{"formula": "cubic diamond (C)", "case": "NV center, charge -1, spin 1, about C3v symmetry, nucleus: C with 3 C at 1.49 to 1.50 Å, with the most spin, mean of 3 alike", "xc": "DD-PBE0 on HSE06 geometries", "¹³C isotropic hyperfine parameter a_iso [MHz]": 131, "axial component b of the carbon-13 hyperfine tensor (A∥ = a + 2b) [MHz]": 27.4, "N↑ − N↓ in the atom's Voronoi cell [electrons]": 0.514}
{"formula": "AlN", "sg": "P6_3mc", "case": "(10-10) cleavage through a layer of substitutional Ga on Al sites, wurtzite-type, Ga sheet concentration 1.62 nm⁻², i.e. 1 per 4 (1×1) cells of the plane, no net charge, original interplanar gap of 1.79 Å at the cut, each half ending in Al and N, Ga at the surface following cleavage and relaxation", "xc": "DFT (r2SCAN)", "Bader charge on Ga [e]": 1.51, "shortest gallium-nitrogen distance [Å]": 1.81, "signed perpendicular distance Δz of Ga above the outermost atom of the host [Å]": -0.18}
{"formula": "amorphous indium gallium oxide with an atomic In:Ga ratio of 1:2", "case": "O atom (bonded to 1 In and 2 Ga; 2.71 Å from the defect) at an O vacancy holding one H (charge -1; as H on metal; the missing O was bonded to 4 Ga; nearest metals Ga at 1.7 Å, Ga at 2.0 Å, Ga at 2.2 Å, Ga at 2.2 Å and Ga at 3.3 Å)", "xc": "LAK on r2SCAN geometries", "remark": "such values missed their lab check; a learned potential made the glass; it may ionize in a larger cell; metals trap two of the electrons, and in HSE06 such forms are almost never as stable as charge +1", "nuclear quadrupole coupling constant C_Q of ¹⁷O [MHz]": 4.89}
{"formula": "dissociation of adsorbed CH3CHO into CH3CO* and H* on Si-terminated CoSi2(111)", "xc": "optB88-vdW//rev-vdW-DF2", "remark": "not checked against measurements", "ΔE_r (each adsorbed species calculated separately) [eV]": -0.09}
{"formula": "amorphous InGaZnO4 (a-InGaZnO4)", "case": "Ga atom (bonded to 4 O; 2.90 Å from the defect) at interstitial H (charge -1; as H on metal; nearest metals Ga at 1.7 Å, Zn at 1.8 Å, Ga at 2.9 Å, Zn at 2.9 Å and Ga at 3.2 Å)", "xc": "HSE06 on r2SCAN geometries", "remark": "such values missed their lab check; a learned potential made the glass; usually not the lowest form at this charge; the sign means little, as η is near 1", "⁷¹Ga quadrupole coupling constant (C_Q) [MHz]": 15.0}
{"formula": "added Cu atom in a-TaB2", "case": "largest-void insertion with ionic relaxation, mean of the per-site values", "xc": "DFT (r2SCAN)", "remark": "not checked against measurements; a learned potential made the glass", "solution energy relative to bulk Cu [eV]": 0.63}
{"formula": "Mo–O bond cleavage in MoO2(OH)-OMoO2OH (a cluster model of MoO3) by H3PO4 in aqueous solution", "case": "3 added explicit waters, c(etchant) = 1 mol/L, via initial addition of the new group to the metal", "xc": "PBE0-D3(BJ)/SMD//B3LYP-D4", "remark": "this method missed its lab check; the change with temperature is unreliable; the metal has fewer neighbors than in many solids, so may react far more easily than its film; the metal may hold too few waters; ωB97M-V's barriers on metals are below measured ones; forms with a further bridge, which can be much lower, were left out", "lg(k/s⁻¹) per bond from Eyring theory at 80 °C and c(etchant) = 1 mol/L": 8.8, "lg(k/s⁻¹) per bond from Eyring theory at 160 °C and c(etchant) = 1 mol/L": 8.0}
{"formula": "TiN(100) (clean surface)", "case": "tricarbonyl(trimethylenemethane)ruthenium adsorbed on a full inhibitor layer of bis(dimethylamino)dimethylsilane (bound by SiMe2(NMe2)2 → SiC4H12N* + C2H6N*; 1.1 per nm²), less one molecule per cell,, 1.78 nm² surface unit cell", "xc": "r2SCAN+rVV10", "remark": "not checked against measurements; its electronic state is in doubt; the adsorbed precursor has a lower state, perhaps behind a barrier", "molecular adsorption energy, E(surface + molecule) − E(surface) − E(molecule) [eV]": -0.95}
{"formula": "CoAl", "sg": "Pm-3m", "case": "free-standing 1.2 nm thick (110) film, 6 atomic layers, with 8.9 O atoms/nm² adsorbed in an ordered layer on the top face, 300 K, current along [1-10]", "xc": "DFT (PBEsol)", "remark": "not checked against measurements", "ballistic conductance per width G/W at -0.2 eV relative to the Fermi level [G₀/nm]": 5.71, "ballistic conductance per width G/W at -0.1 eV relative to the Fermi level [G₀/nm]": 5.08, "ballistic conductance per width G/W at +0.1 eV relative to the Fermi level [G₀/nm]": 4.67, "ballistic conductance per width G/W at +0.2 eV relative to the Fermi level [G₀/nm]": 5.21}
{"formula": "N_O in amorphous In-Ga-Zn-O (In:Ga:Zn = 3:1:1)", "case": "oxygen site, original nearest neighbors: Zn 1.92 Å, In 2.06 Å, In 2.08 Å", "xc": "HSE06 (relaxed in HSE06)", "remark": "a learned potential made the glass; not checked against measurements, and a related check on crystals missed; one site in one model", "trap depth E_c − E_t (+/0) [eV]": 0.72, "trap depth E_c − E_t (0/-) [eV]": 0.65, "trap level E_t − E_v (+/-) [eV]": 1.54, "trap level E_t − E_v (+/0) [eV]": 1.50, "trap level E_t − E_v (0/-) [eV]": 1.58}
{"formula": "reaction RuCl2(CO)3(g) + e⁻ → RuCl2(CO)2(g) + CO⁺(g) + 2e⁻", "xc": "ωB97M-V//ωB97X-D3(BJ)", "remark": "not checked against measurements", "minimum energy thermochemically required for the reaction at 0 K [eV]": 15.45}
{"formula": "Ge", "sg": "Fd-3m", "case": "(111) ISF, ε_zz = −3% (z ∥ plane normal), enthalpy at the corresponding fixed σ_zz", "xc": "HSE06 on r2SCAN geometries", "remark": "not checked against measurements", "fault energy per unit area [mJ/m²]": 89.1}
{"formula": "the gas-phase reaction MgCp(iBu) → MgCp + iBu", "xc": "a collision-limit estimate on PBE0-D3(BJ)", "remark": "not checked against measurements", "common logarithm of an upper bound on the high-pressure-limit rate constant in s⁻¹ at 200 °C": -7.6, "common logarithm of an upper bound on the high-pressure-limit rate constant in s⁻¹ at 300 °C": -2.9, "common logarithm of an upper bound on the high-pressure-limit rate constant in s⁻¹ at 400 °C": 0.4}
{"formula": "reaction Ru(chd)(CO)* → Ru(chd)* + CO* on Ru(0001)", "case": "chd: 1,3-cyclohexadiene", "xc": "r2SCAN+rVV10//rev-vdW-DF2", "remark": "the same calculation in rev-vdW-DF2 missed its lab check", "activation energy from the adsorbed reactant [eV]": 0.62}
{"formula": "CH3CHCH2 adspecies on the Al termination of Al3Ti(110)", "xc": "RPBE//rev-vdW-DF2", "remark": "the same calculation in rev-vdW-DF2 missed its lab check", "adsorption energy, with more negative values meaning stronger binding [eV]": 0.38, "E_f (vs. CH4(g), H2(g)) [eV]": 3.42}
{"formula": "sapphire (Al2O3)", "case": "Mn substitutional on Al, q = -1, S = 5/2, without phonon–carrier scattering, n_def = 1×10²⁰ cm⁻³", "xc": "r2SCAN + T-matrix and Boltzmann transport", "remark": "this method missed its lab check on dopants that give free carriers; the defect's scattering is probably a little low; leaves out scattering by the defect's spin or reorientation", "average rate of phonon scattering by defects at 2 THz [ns⁻¹]": 0.31, "average rate of phonon scattering by defects at 3 THz [ns⁻¹]": 2.2, "average rate of phonon scattering by defects at 4 THz [ns⁻¹]": 15, "average rate of phonon scattering by defects at 6 THz [ns⁻¹]": 170, "average rate of phonon scattering by defects at 8 THz [ns⁻¹]": 99, "average rate of phonon scattering by defects at 12 THz [ns⁻¹]": 120}
{"formula": "the gas-phase reaction SnCl3(SMe) → SnCl3 + SMe", "xc": "a collision-limit estimate on ωB97M(2)//PBE0-D3(BJ)", "remark": "not checked against measurements", "common logarithm of an upper bound on the high-pressure-limit rate constant in s⁻¹ at 200 °C": -11.7, "common logarithm of an upper bound on the high-pressure-limit rate constant in s⁻¹ at 300 °C": -6.4, "common logarithm of an upper bound on the high-pressure-limit rate constant in s⁻¹ at 400 °C": -2.7}
{"formula": "polar o-HfO2 with 6.25% of the cations replaced by Sn", "case": "zero external stress, random alloy modelled by one Hf30Sn2O64 SQS", "xc": "hybrid DFT (HSE06)", "remark": "not checked against measurements", "isotropic aggregate bulk modulus, (K_V + K_R)/2 [GPa]": 192, "G_VRH [GPa]": 113}
{"formula": "gaseous HfMeCl3", "case": "name: trichloro(methyl)hafnium", "xc": "B2GP-PLYP-D3(BJ)//ωB97X-D3(BJ)", "remark": "not checked against measurements", "IP_vert [eV]": 10.66, "adiabatic ionization energy [eV]": 9.72, "VEA [eV]": 0.04, "adiabatic electron affinity [eV]": 0.71, "anion vertical detachment energy [eV]": 1.82}
{"formula": "HF adsorbed at 1.1 nm⁻² on hydroxylated bixbyite In2O3(111) bearing 3.4 bridge-bonded OH per nm²", "case": "surface unit cell of 1.78 nm²", "xc": "r2SCAN+rVV10", "remark": "a rebuilt layer, which a real surface needn't reach", "mean net atomic charge (Bader) before modification, surface O that gains 1 added H neighbors [e]": -1.25, "Q_Bader (mean, after modification) of surface O bonded to 1 added H [e]": -1.26, "⟨d(O–In)⟩ of the intact back bonds before modification for surface O bonded to 1 of the added H atoms [Å]": 2.168, "mean d(O–In) of intact back bonds, post-modification, surface O with 1 added H [Å]": 2.254}
{"formula": "gas-phase dissociation InMeF → InMe + F", "xc": "ωB97M-V//ωB97X-D3(BJ)", "remark": "not checked against measurements", "bond strength (BDE, 0 K) [eV]": 3.64}
{"formula": "tetragonal rutile SnO2", "case": "N substitutional on O, 1 × 10²⁰ cm⁻³ neutral defects, each with 1 unpaired spin", "xc": "r2SCAN + T-matrix and Boltzmann transport", "remark": "this method missed its lab check; leaves out scattering by the defect's spin or reorientation", "300 K lattice thermal conductivity k_⊥c [W/(m K)]": 39.4, "c-axis lattice thermal conductivity κ_L at 300 K [W/(m K)]": 58.0}
{"formula": "gas-phase reaction Ti(NMe2)3(OiPr) → Ti(NMe2)2(OiPr) + NMe2", "xc": "ωB97M(2)//PBE0-D3(BJ)", "remark": "not checked against measurements", "BDE at 298 K [kJ mol⁻¹]": 332.9}
{"formula": "α-cristobalite SiO2(101) with 4.9 single silanols per nm²", "case": "O atom (in Cl2HOZr; bonded to H and Zr; donating an H bond to O) of the adsorbed product of the step O-ZrCl3* + H2O → O-ZrCl2(OH)* + HCl (earlier: ZrCl4 binds at O-H and loses Cl as HCl), coverage 0.61 per nm²", "xc": "r2SCAN on r2SCAN+rVV10 geometries", "remark": "the product may have lower forms", "Bader atomic charge q(O) in the electronic ground state [e]": -1.26, "O Bader charge (core-hole state, incl. hole charge) [e]": -0.95, "adsorbate Bader electron gain in the core-hole state (overstates charge transfer)": 0.16}
{"formula": "Cl-terminated Ge dangling bond (Ge2O≡Ge-Cl) near the SiO2/Ge(001) interface", "case": "0.6 angstroms inside the germanium from interface 1", "xc": "HISS", "remark": "one site in one model; the site was built around H, so may be tight; a lower structure may be missing; not checked against measurements", "dissociation energy for release of a free Cl atom, defect charge q = 0 in both initial and final states [eV]": 2.77, "Cl detachment energy to a free atom (electron chemical potential at the Ge valence band top, positive if bound) [eV]": 2.50, "dissociation energy to release a free Cl atom with the Fermi level at midgap of Ge (positive if bound) [eV]": 2.62, "binding energy E_b with respect to a free Cl atom (E_F at the Ge CBM, E_b > 0 if bound) [eV]": 2.15}
{"formula": "gas-phase dissociative electron attachment e⁻ + SeH(NMe2) → Se(NMe2) + H⁻", "xc": "PBE0-D3(BJ)//ωB97X-D3(BJ)", "remark": "not checked against measurements", "minimum energy thermochemically required for the reaction at 0 K [eV]": 2.02}
{"formula": "transition state of the gas-phase reaction Ru(C2H5)Cp(CO)2 + SiCl(OSiH3)3 → RuCpCl(CO)2 + Si(OSiH3)3(CH2CH3)", "case": "singlet path, step 1 of 2; second reactant: a molecular model of a chloride; surface modeled: silica", "xc": "ωB97X-D3(BJ)", "Si–C distance (bond formed in the reaction) [Å]": 2.23, "Si-C MBO (bond formed on reaction)": 0.52}
{"formula": "ZrB2", "sg": "P6/mmm", "case": "Co substitutional on Zr", "xc": "RPBE on r2SCAN geometries", "remark": "not checked against measurements; may not be converged with the cell's size", "Co impurity formation energy, referenced to bulk Co and bulk Zr [eV]": 4.44}
{"formula": "gaseous Ta(NEtMe)", "case": "name: (ethylmethylamido)tantalum", "xc": "ωB97M-V//ωB97X-D3(BJ)", "remark": "not checked against measurements; not a one-electron transition, so may not be a spectrum's first strong band", "IP_vert [eV]": 6.68}
{"formula": "tetragonal (P42/nmc) HfO2 with Al on 12.5% of the cation sites, Ge on 6.25% of the cation sites and compensating vacancies on 3.12% of the O sites", "case": "stress-free, one quasi-random Hf26Al4Ge2O62 cell", "xc": "r2SCAN+rVV10", "remark": "not checked against measurements; the tetragonal cell is distorted, and is tetragonal only on average", "tr(ε_∞)/3": 4.47}
{"formula": "BN adsorbate on the silicon-terminated (111) face of TiSi2 in the C54 structure", "xc": "rev-vdW-DF2", "remark": "this method missed its lab check; the surface itself rearranges", "E_form (ref. BH3(g), NH3(g), H2(g)) [eV]": -1.03}
{"formula": "the gas-phase reaction MoOF4 + HOSiH2OSiH2OH → MoO(OSiH2OSiH2OH)F3 + HF", "case": "path: proton relay through the neighboring OH; second reactant: a molecular model of a pair of neighbouring silanols; surface modeled: silica", "xc": "transition-state theory with Eckart tunneling on PBE0-D3(BJ)//ωB97X-D3(BJ)", "remark": "not checked against measurements; the direct proton transfer may be lower; overstated, as the saddle lies below the reactants", "log10 rate constant (cm3 molecule-1 s-1, 100 °C, high-P limit)": -15.7, "log10 rate constant (cm3 molecule-1 s-1, 200 °C, high-P limit)": -15.9, "log10 rate constant (cm3 molecule-1 s-1, 300 °C, high-P limit)": -16.0, "log10 rate constant (cm3 molecule-1 s-1, 400 °C, high-P limit)": -16.1}